compound, case, theory, remark, result
"rutile-structured TiO2 with Er-for-Ti and F-for-O substitutions (1 and 1, respectively, per 16-f.u. supercell)", "lowest-energy configuration found, relaxed to zero stress, space group Cm", r²SCAN+rVV10, not checked against measurements; the rutile cell can't hold a distortion that may lower it, Er effective coordination number 5.9; maximum deviation of erbium from its ideal crystallographic position 0.21 Å; maximum deviation of oxygen from its ideal crystallographic position 0.30 Å; maximum deviation of fluorine from its ideal crystallographic position 0.12 Å
"monoclinic HfO2, space group P21/c, doped with erbium (6.25% of cation sites) and containing 1.56% compensating oxygen vacancies", "in-plane lattice fixed to the polar phase's (001) plane at +2% biaxial strain, most stable orientation of this phase, one Hf30Er2O63 special quasirandom structure", r²SCAN+rVV10, -, effective coordination number of erbium 6.7